We ran r²SCAN on diffusion of the pair of substitutional C and a vacancy on Si sites in bulk C11b WSi2 (remark: not checked against measurements) and found that its Em is 1.73 eV. When a free-standing (10-10) nanofilm (thickness 0.8 nm) of trigonal Pd2Al3 (space group P-3m1) (7 atomic planes thick, aluminum outermost on each side) is calculated with r²SCAN (remark: not checked against measurements), the energy per atom relative to the bulk crystal at 0 K (excess atoms referenced to Al metal) is 0.361 eV atom⁻¹ and the 0 K surface excess energy per nominal area with a metallic Al reservoir for off-stoichiometric atoms is 1.46 J m-2. We ran r²SCAN on a defect pair of Al substituting for Zr and La substituting for Zr in monoclinic zirconium dioxide (space group P21/c) (in the q = -2 charge state) and found that its O Bader charge (one atom, 3.1 Å from the defect center) is -1.42 e, its O Bader charge (one atom, 3.2 Å from the defect center) is -1.35 e, its mean Bader charge per atom for 2 O atoms lying 3.3 Å from the defect center is -1.29 e, its q_Bader(O) for one atom 3.4 Å from the defect center (lower of 2 distinct values at this distance) is -1.43 e, its Bader charge on a single O atom at 3.4 Å from the defect centre, the higher of 2 distinct values there is -1.29 e and its O Bader charge (one atom, 3.8 Å from the defect center) is -1.42 e. When the band of the C-H stretch of CH bonded to two C and Si (one mode per cell) at the reacting site after the step Si-H* + CoCp2 → Si-C5H5* + CoH(C5H5) on Si(100)-(2×1) with the dangling bond of each dimer atom saturated by H (cell area 1.2 nm²) is calculated with rev-vdW-DF2 (remark: not checked against measurements; the product may have lower forms), the infrared band strength per cell for out-of-plane polarisation is 0.2 km/mol. When O substituting for P in zinc-blende gallium(III) phosphide (Cs geometry, charge q = -1) is calculated with RPBE at r2SCAN's lattice, the mean bond length d_O–Ga from the defect O to its 2 nearest Ga atoms (64-atom host supercell, 1×1×1 k-mesh) is 1.933 Å. We ran RPBE//rev-vdW-DF2 on the CH2C(C)CH* fragmentation step giving CH2CC* + CH* on a RuAl(110) slab with an Al/Ru mixed termination and found that its Ea from the adsorbed reactant is 0.48 eV. When GaSb (space group F-43m) doped with 5.5×10²⁰ cm⁻³ Mg occupying 3.12% of the Ga sublattice (periodically repeated neutral impurity, at the pure host's r2SCAN+rVV10 lattice constants, SOC not included) is calculated with r²SCAN (remark: not checked against measurements), the εv − εF for the undoped host with a jellium background at matched hole concentration is 0.253 eV. We ran r²SCAN on GaP (space group F-43m) doped with 7.7×10²⁰ cm⁻³ Se occupying 3.12% of the P sublattice (neutral dopants in a periodic supercell, undoped r2SCAN lattice parameters, without SOC) (remark: not checked against measurements) and found that its L-valley energy relative to the conduction band minimum in the undoped host is 0.184 eV, its L-valley energy shift with respect to the CB edge due to doping is 0.035 eV, its Γ-valley offset from the conduction band edge in the undoped material is 0.486 eV and its Gamma-valley energy shift with respect to the CB edge due to doping is -0.008 eV. We ran r2SCAN-D4/SMD//B3LYP-D4 with no outer waters on the complexation equilibrium [HfCl2(H2O)5]²⁺ + Cl⁻ ⇌ [HfCl3(H2O)4]⁺ + H2O in water (remark: the same calculation in ωB97M-V/SMD missed its lab check; the method's mean absolute error on like measurements is 10.1 log units) and found that its log10 K_assoc at T = 25 °C is 10.3. When a free-standing (111) nanofilm (thickness 1.96 nm) of cubic Al2Sc (space group Fd-3m) (17-atomic-layer slab, both surfaces Al-terminated, unrelaxed spacing of 1.64 Å to the subsurface Sc layer, T = 300 K, transport along [1-21]) is calculated with RPBE on rescaled r2SCAN geometries (remark: not checked against measurements), the ballistic conductance normalised to width is 10.4 G₀/nm, the conductance per unit cross-section in the ballistic limit is 0.406 ×10¹⁵ S/m², the ballistic conductance per unit area relative to bulk is 0.759 and the σ/σ_bulk in the constant relaxation time approximation with τ = τ_bulk is 0.650. When SiFCH3* dissociation into SiCH3* and F* on the Si-terminated C49-TiSi2(021) surface (a < c < b) is calculated with rev-vdW-DF2 (remark: this method missed its lab check), the Ea from the adsorbed reactant is 0.57 eV. We ran LAK on r2SCAN geometries on a Ga atom (bonded to 4 O at 1.79 to 1.95 Å) in amorphous In-Ga-O with In:Ga = 2:1 (pristine, quenched model 7) (remark: such values missed their lab check; a learned potential made the glass) and found that its gallium-71 quadrupolar coupling C_Q is 24.8 MHz. When an O atom (bonded to 1 In and 3 Zn; 3.35 Å from the defect) at an O vacancy (charge +2; the missing O was bonded to 4 Zn; nearest metals Zn at 2.2 Å, Zn at 2.4 Å, Zn at 2.5 Å, Zn at 2.8 Å and Zn at 3.5 Å) in amorphous In-Zn-O with In:Zn = 1:3 is calculated with LAK on r2SCAN geometries (remark: such values missed their lab check; a learned potential made the glass), the NQCC C_Q for ¹⁷O is 1.84 MHz. We ran rev-vdW-DF2 on the band of the antisymmetric N-C stretch of CH3 bonded to N (mixed with the rock of CH3 bonded to N; the lower in wavenumber of 2 such; 2 modes per cell) at the reacting site after the step Ti(NMe2)4 → Ti(NMe2)3* + NMe2* on Ru(0001), with a quarter layer of O in hcp hollows (2×2) (1.0 nm² cell) (remark: not checked against measurements; the product may have lower forms) and found that its infrared band strength per cell for out-of-plane polarisation is 0.0 km/mol. When Al(C2H5)3 adsorbed on Al-terminated γ-TiAl(110) precovered with 6.6 I per nm² (1.37 nm² cell) is calculated with optB88-vdW//rev-vdW-DF2 (remark: the same calculation in rev-vdW-DF2 missed its lab check on clean surfaces; the surface itself rearranges; may include a further rebuilding of the surface), the E_ads (negative if bound) is -0.93 eV. When the etch step HF(g) → F (on 1 Al) + H (on 1 O) (HF splitting its H-F bond, starting over Al and O) on hydroxyl-covered α-phase Al2O3(1-102), terminal OH 4.1 nm⁻², bridging OH 4.1 nm⁻² (1.22 nm² surface cell) is calculated with r2SCAN+rVV10, the energy of the highest occupied state of the initial slab, referenced to vacuum is -6.53 eV, the E_LUMO (slab, before reaction, vs. vacuum) is -1.34 eV and the change in outward dipole moment per cell from the initial surface to the adsorbed products is -0.23 e Å. We ran r²SCAN on bcc W Σ3 (112)[1-10] symmetric tilt grain boundary containing Ge solute (0.74 nm² per solute atom) (remark: not checked against measurements) and found that its ΔE_seg,FS from substitutional bulk W, minimum-energy site on either fracture surface, negative if bound is -2.86 eV. We ran r2SCAN molecular dynamics on the recoil ejection of HfCl from the surface of (-111) surface of monoclinic HfO2, hydroxylated with 2.3 terminal and 2.3 bridging OH groups per nm², after addition of 0.8 HCl per nm² (centre-of-mass kick of 14.87 eV on HfCl along the outward normal, anchored by 6 Hf-O bonds, Hf 2.41 Å under the highest atom, 1.31 nm² cell, 0 K, one trajectory, fragment defined as the kicked atoms plus attached ligands, excluding any that came off) (remark: may be off, as the trajectory didn't conserve energy well) and found that its peak restoring force F_max on the ejecting fragment is 5.85 eV/Å and its rise of the departing fragment at the peak restoring force is 0.78 Å. We ran r²SCAN on wurtzite AlN co-doped with Sr (25% of cation sites) and Ge (25% of cation sites) (zero stress, one Al24Sr12Ge12N48 special quasirandom structure (SQS), single-domain) (remark: not checked against measurements) and found that its piezoelectric stress constant e33 is 0.62 C/m², its piezoelectric stress constant e31 is -0.32 C/m², its piezoelectric stress constant e15 is -0.22 C/m² and its effective thin-film piezoelectric coefficient e31,f is -0.54 C/m². We ran PBEsol ΔSCF on r2SCAN+rVV10 geometries on a C atom (bonded to 3 H and N; one of 8 alike) of intact adsorbed Hf(NMe2)4 on NH2-, OH- and NH-terminated amorphous Si2N2O (1.7, 3.4 and 3.4 per nm², respectively) (adsorbed at an areal density of 0.85/nm²) (remark: not checked against measurements; one small patch, and a learned potential made the glass; the surface is metastable, as it has a lower form) and found that its C 1s binding-energy shift relative to gas-phase Hf(NMe2)4 (C bonded to 3 H and N), averaged over 8 atoms of this kind is -0.42 eV. When Ti–N bond cleavage in Ti(OH)3-NHTi(OH)3 (a cluster model of an oxidized titanium nitride surface) by HCl in aqueous solution (3 more waters included explicitly, 1 mol dm⁻³ etchant with its components already associated, metal first takes up the new ligand) is calculated with ωB97M-V/C-PCM//B3LYP-D4 (remark: this method missed its lab check; rough, as its top isn't a saddle; the metal has fewer neighbors than in many solids, so may react far more easily than its film; the metal may hold too few waters; ωB97M-V's barriers on metals are below measured ones; forms with a further bridge, which can be much lower, were left out), the effective activation Gibbs energy at 25 °C (maximum rise above the lowest preceding minimum, reactants included) is 25.1 kJ mol⁻¹ and the common logarithm of the transition-state theory (TST) rate per bond per second with 1 molar pre-associated etchant at 25 °C is 8.4. We ran LC-ωPBE-D3(BJ)/SMD//B3LYP-D4 on the aqueous cleavage of the Si-O bond of Si(OH)3-OSi(OSiH3)3 (a cluster model of SiO2) by HF2⁻ (3 further explicit waters, etchant at 1 mol/L, associative path) (remark: this method missed its lab check; the change with temperature is unreliable) and found that its common logarithm of the transition-state theory (TST) rate per bond per second in 1 molar etchant at 80 °C is 2.1. When gaseous Rh(hfac)(cod) (name: (1,5-cyclooctadiene)(hexafluoroacetylacetonato)rhodium) is calculated with binary-encounter-Bethe (BEB) theory on Hartree-Fock orbitals with an ωB97M-V threshold (remark: not checked against measurements), the electron-impact total ionization cross section (TICS) at 8 eV is 0.0320 Å² and the electron-impact total ionization cross section (TICS) at 10 eV is 0.349 Å². When the reaction TiCp2* + H* → Ti(Cp)* + CpH* on Si/Ti-terminated Ti5Si3(0001) is calculated with r2SCAN+rVV10//rev-vdW-DF2 (remark: this method puts whole depositions too far uphill; run without spin, with rev-vdW-DF2's change with spin added; the program warned about an electronic state), the reaction energy at infinite separation of the adsorbed species is 1.25 eV.